First-principles data

Crystal	Symmetry	System	Theory	Density of states within about 0.2 eV of the Fermi level [states/eV per atom]	Spin polarisation near the Fermi level [%]	Largest spin moment on one atom [μB]
FeBaO₃	Pm3̄m	same cell size and shape as SrFeO₃	GGA-PBE	0.214	-20.66	2.820